DFT results

trigonal As1 Ga3 Sb2 (space group P3m1) / PET-MAD-S 1.6 (machine-learned potential) / volume: 26.9 A^3/atom
orthorhombic LuCrO3 / DFT (PBEsol) (remark: not the ground state) / volume: 10.5 A^3/atom
tetragonal Au1 Cu2 Ti1 (space group P4/mmm), -3% equibiaxial strain in (001) / DFT (PBEsol) / volume: 13.9 A^3/atom
cubic Al1 Mo6 Pt1 (space group Pm-3) / DFT (PBEsol) / volume: 15.1 A^3/atom
orthorhombic Au3 In3 Ti2 (space group Amm2) / DFT (PBE) / volume: 19.3 A^3/atom
trigonal Mo1 Nb1 S1 Se3 (space group P3m1), -3% equibiaxial strain in (0001) / rev-vdW-DF2 / volume: 19.9 A^3/atom
orthorhombic Hf1 N2 Ta1 (space group Amm2), uniaxial [001] strain of +1% / DFT (PBEsol) / volume: 10.9 A^3/atom
tetragonal ordered Ba0.5Sr0.25Ca0.25TiO3 (space group I4/mmm), -1% equibiaxial strain in (110) / DFT-LDA / volume: 11.6 A^3/atom
HfAg5Sn2 (space group Pmm2) / MACE-MPA-0 (machine-learned potential) / volume: 19.7 A^3/atom
monoclinic ordered In0.25Ga0.375Al0.375N (space group Pm) / PET-OMat-S (machine-learned potential) / volume: 12.3 A^3/atom
HfMoN2 (space group P4/mmm) / DFT-LDA / volume: 10.4 A^3/atom
tetragonal Au1 Cu1 Sn1 (space group I4/mmm), -3% equibiaxial strain in (110) / PET-MAD-S 1.6 (machine-learned potential) / volume: 17.9 A^3/atom